First-principles data

DFT-r2SCAN predicts that Li₉Y [#166] (spin polarization neglected) has a theoretical density of 1.08 g/cm^3, a cohesive energy per atom of 1.77 eV atom⁻¹ and a DOS(E_F) of 0.536 per eV per atom. r²SCAN+rVV10 gives Li2BaPb [Pmmn] a theoretical density of 5.19 g/cm^3, an E_hull (compound itself excluded from the hull) of -32 meV per atom, a cohesive energy per atom of 2.67 eV atom⁻¹ and a DOS(E_F) of 0.08 per eV per atom. optB86b-vdW gives Na4HgP2 [R-3m] a theoretical density of 3.23 g/cm^3 and an E_hull (compound itself excluded from the hull) of -1 meV per atom. r²SCAN+rVV10 predicts that cotunnite-type SnCl₂ has a theoretical density of 3.90 g/cm^3, an E_hull (compound itself excluded from the hull) of 6 meV per atom and a cohesive energy per atom of 3.24 eV atom⁻¹. When it is measured, the density is 3.95 g/cm³ (orthorhombic, 298 K) and the cohesive energy is 217 kcal/mol (298 K).